According to DFT (r2SCAN), CsRbH4N2 (Pm, #6) has a total (electronic + ionic) dielectric constant of 19.8.